Calculated properties

r2SCAN run on GaP, Zn-Si pair (ZnGa–SiGa), q = 0 (remark: such values missed their lab check, which had only other elements; one k-point can split like atoms by about 0.3 eV) finished: defect-induced change in the 2p binding energy of one phosphorus atom 1.3 Å from the center of the defect (initial-state model, relative to the perfect crystal) = 0.06 eV, mean P 2p BE shift vs. defect-free bulk in the initial-state approximation (2 atoms 3.0 Å from the defect centre, lower-valued of 2 groups at this distance) = -0.39 eV, initial-state P 2p core-level binding energy shift relative to the pristine crystal, averaged over 2 atoms at 3.0 Å from the defect center (higher value of 2 inequivalent site types at that distance) = 0.42 eV, initial-state Ga 2p BE shift vs. the perfect crystal (avg. of 4 atoms, 3.3 Å from defect center) = 0.04 eV, defect-induced change in the 2p binding energy of one phosphorus atom 4.0 Å from the center of the defect (initial-state model, relative to the perfect crystal) = 0.44 eV, defect-induced change in the 2p binding energy of one phosphorus atom 4.1 Å from the center of the defect (initial-state model, relative to the perfect crystal) = -0.40 eV
DD-RSH-CAM run on Al8SbAs7 (space group F-43m), interstitial O, an ordered alloy (remark: a lower state may be missing; may be too deep; a less sure level; this method missed its lab check) finished: (+/0) charge transition level above the VBM = 0.18 eV, donor ionization energy (+/0) = 1.60 eV, acceptor ionization energy (0/-) = 0.48 eV, (0/-) charge transition level below the CBM = 1.30 eV
binary-encounter-Bethe (BEB) theory on G0W0 levels//ωB97X-D3(BJ) run on gaseous TaBr5, name: tantalum pentabromide (remark: not checked against measurements) finished: electron-impact ionization rate constant (Maxwellian EEDF, Te = 2 eV) = 8.4e-16 m³/s, electron-impact ionization rate constant (Maxwellian EEDF, Te = 3 eV) = 7.1e-15 m³/s, electron-impact ionization rate constant (Maxwellian EEDF, Te = 5 eV) = 4.4e-14 m³/s, electron-impact ionization rate constant (Maxwellian EEDF, Te = 10 eV) = 2.1e-13 m³/s
r²SCAN on HSE06 geometries run on Si, Bi-Au pair (BiSi–AuSi), charge -1, spin 1/2, about C1 symmetry, nucleus: Bi with 3 Si at 2.62 Å and 1 Au at 2.78 Å, part of the defect, 3.81 Å from the atom with the most spin (remark: the isotropic part lacks core polarization) finished: isotropic hyperfine constant a_iso of bismuth-209 = -82.8 MHz, anisotropic ²⁰⁹Bi hyperfine constant b (A∥ = a + 2b) = -2.26 MHz